According to r2SCAN meta-GGA, a neutral Ag vacancy in PtNiAgO4 (space group Imma) (28-atom cell, from the pure elements) has a formation energy of 1.15 eV.
According to MACE-MPA-0 (machine-learned potential), neutral interstitial H in AlPd6Ba2B (space group C2/m) (30-atom cell, from the pure elements) has a formation energy of -0.06 eV.